DFT results

Within r2SCAN+rVV10, the (100) surface plane of NbSe₃ [P2₁/m] (top layer Se, then Se, Se and Nb) is found to have a work function of 5.19 eV.

The (10-11) surface plane of Mg₄IrPdSi₂ [P-6m2] (top layer Mg, then Mg, MgSi and Ir) was studied in r2SCAN, where its work function equals 3.40 eV.

The (10-11) surface plane of Mg₄PdPt₂Ag [R-3m] (top layer a half layer of Ag, then Mg) was studied in r2SCAN, where its work function equals 3.77 eV.

The (100) surface of Fe7Co [P4/mmm] (ending in 4 Fe over Fe3Co) was studied in r2SCAN, where its work function equals 4.87 eV.